When gaseous Hf(SiCl3)Cl3⁻ (doublet, anion of: trichloro(trichlorosilyl)hafnium) is calculated with ωB97X-D3(BJ), the lowest Hirshfeld spin population on one lone Cl on the central Hf is 0.03 and the highest Hirshfeld spin population on one lone Cl on the central Hf is 0.04.